* TaN (space group P-6m2), Rh migration by the vacancy mechanism, on Ta's site, paired with a vacancy of Ta: r2SCAN (remark: not checked against measurements; activation energies built on it missed their lab check) migration barrier within the (001) plane 3.35 eV, upper bound on the 3D migration barrier 4.26 eV, energy of the highest solute–vacancy exchange transition state above the lowest-energy solute–vacancy pair 2.96 eV
* Si₀.₅Ge₀.₅(100)-(2×1) with one Cl per dimer atom, etch step H(g) → H (on its neighbour Si), with the surface's Ge-Si parted (the first reaction of H• near the Ge-Si dimer bond of (*Si)2(*SiCl)GeCl), near the site: one Si atom starts bonded to Cl at 2.04, Ge at 2.38, Ge at 2.39, Ge at 2.46 Å, 1.22 nm² cell: HSE06-D3(BJ)//r2SCAN+rVV10 with a ωB97M-V cluster correction (remark: not checked against measurements; its electronic state is in doubt; one random arrangement of the alloy) energy of the product relative to the separated reactants -1.15 eV
* bixbyite In2O3 (space group Ia-3), Ga on In's site next to a vacancy of In, on the In site with 6 O neighbours at a mean 2.19 Å and the In site with 6 O neighbours at a mean 2.19 Å, net spin 3 μB at charge +2 and 2 μB at charge +1: HISS (remark: the same atoms are lower as another defect; this method missed its lab check) charge-state transition level (2+/+) referenced to the VBM 1.11 eV, charge-state transition level (2+/+) under the CBM 2.44 eV
* MgO (space group Fm-3m), Na on Mg's site next to Na on Mg's site, charge 0, spin 1, about D2h symmetry, nucleus: O with 5 Mg at 2.04 to 2.12 Å and 1 Na at 2.19 Å, 3.15 Å from the atom with the most spin, mean of 4 alike: r2SCAN on HSE06 geometries (remark: HSE06, which gave the structure, may spread the hole too far) nuclear quadrupole coupling constant of ¹⁷O 0.73 MHz, atomic spin population (Voronoi partitioning) 0.061 electrons